Simulation summary

At the r²SCAN on HSE06 geometries level, the F-N pair (F_O–N_i) in monoclinic hafnium oxide (charge +1, spin 1/2, on the O site with 3 Hf at a mean 2.08 Å, about C1 symmetry, nucleus: Hf with 7 O at 2.04 to 2.31 Å and 1 N at 2.78 Å, 2.78 Å from the atom with the most spin) (remark: this charge is never the stable one; the isotropic part lacks core polarization) shows a Hf-177 isotropic HFCC of -2.73 MHz and a dipolar ¹⁷⁷Hf hyperfine coupling constant T (A∥ = a_iso + 2T) of 0.62 MHz.